HfTi2O3N2 (Cmcm) by r²SCAN with independent particles and HSE06's gap -> high-frequency dielectric constant ε∞ in the independent-particle approximation 6.11, reciprocal dispersive power 12.0, spread in the absorption edge across light polarizations 0.22 eV, maximum theoretical power conversion efficiency (PCE) of a solar absorber layer 500 nm thick 2.1 %, linear absorption coefficient at a wavelength of 589 nm 0.00 per μm
α-GeTe by an independent-particle absorption spectrum (r²SCAN, shifted to HSE06's gap) -> high-frequency dielectric constant ε∞ in the independent-particle approximation 33.98, spread in the absorption edge across light polarizations 0.15 eV, computed absorption onset relative to the band gap 0.20 eV; vs measured: electronic permittivity 36 (295 K)
Na2TeI2Cl4 (Pnnm) by r²SCAN+rVV10 with independent particles and HSE06's gap -> high-frequency dielectric constant ε∞ in the independent-particle approximation 5.65, spread in the absorption edge across light polarizations 0.92 eV, maximum theoretical power conversion efficiency (PCE) of a solar absorber layer 500 nm thick 20.9 %, linear absorption coefficient at a wavelength of 589 nm 22.70 per μm
rocksalt BaS by r²SCAN+rVV10 with independent particles and HSE06's gap -> high-frequency dielectric constant ε∞ in the independent-particle approximation 4.40, reciprocal dispersive power 14.2, spread in the absorption edge across light polarizations 0.00 eV, maximum theoretical power conversion efficiency (PCE) of a solar absorber layer 500 nm thick 2.4 %, linear absorption coefficient at a wavelength of 589 nm 0.00 per μm; vs measured: electronic permittivity 4.64 (rock-salt)
K3ICl4 (P-3m1), gap: HSE06, wavelength: 589, thickness: 500 by PBE with independent particles and HSE06's gap -> high-frequency dielectric constant ε∞ in the independent-particle approximation 2.72
InGaO3 II by r²SCAN with independent particles and HSE06's gap -> high-frequency dielectric constant ε∞ in the independent-particle approximation 3.76, reciprocal dispersive power 29.6, spread in the absorption edge across light polarizations 0.59 eV, linear absorption coefficient at a wavelength of 589 nm 0.00 per μm
LiMgSb (P63mc) by r²SCAN+rVV10 with independent particles and r²SCAN+rVV10's gap -> high-frequency dielectric constant ε∞ in the independent-particle approximation 9.24, spread in the absorption edge across light polarizations 0.30 eV
K2SrZn2O4 (C2/m) by r²SCAN with independent particles and HSE06's gap -> high-frequency dielectric constant ε∞ in the independent-particle approximation 3.08, reciprocal dispersive power 25.2, spread in the absorption edge across light polarizations 0.36 eV, linear absorption coefficient at a wavelength of 589 nm 0.00 per μm